Computed values

Q: What does HSE06 ΔSCF on r²SCAN+rVV10 geometries give for a surface Hf atom (bonded to 7 O, and to O of the adsorbate; 3.7 Å below the adsorbate-free surface's top heavy atom) beside reacted HCOOH (split into CHO2 (on Hf) and H (on O)) on amorphous HfO2 with 6.7 OH per nm² (coverage 0.84 per nm²) (remark: its lab check passed, but had no case like this; one small patch, and a learned potential made the glass; its calibration, in a metal, may not carry over; other products may be lower; less sure for a transition metal in a compound)?
A: The binding energy Eb of the hafnium 4f7/2 level with respect to the vacuum level of the surface without adsorbates (calibrated to one measured line) is 20.95 eV.